[DFT-r2SCAN] Hf4VN4 (I4/m), (100) surface, 10.3 Å film: E_surf = 2.1 J/m2
[DFT-PBEsol] CaRuBi2O8 (P2/m), N substituting for O (site 1 of 3), 1 in 16: mean density of states in a window of roughly ±0.4 eV centred on E_F = 0.453 states/eV per atom
[r²SCAN+rVV10+SOC] MoP (#156), Sr_Mo defect, 1 in 18: mean density of states in a window of roughly ±0.4 eV centred on E_F = 0.400 states/eV per atom
[DFT (LDA)] Sn2HgBi2 (P-1), (100) surface, 13.2 Å film: E_surf = 0.7 J/m2
[DFT-HSE06] TaMo2CN2 (P-6m2): computed bandgap energy = 0.0 eV
[r²SCAN+D3(BJ)-ATM] Cl₂F₂Fr₂Hg (#139): volume = 29 Å³/atom
[r²SCAN+D3(BJ)] PtS₃SnTe (#8), neutral V_S defect (site 3 of 6), 24-atom cell, from the pure elements: E_form = 2.1 eV
[rev-vdW-DF2] Hf₆Ir₅Rh (#2), neutral Hfᵢ defect, 24-atom cell, from the pure elements (remark: doubtful: it includes the strain energy of another functional's geometry): E_form = 5.2 eV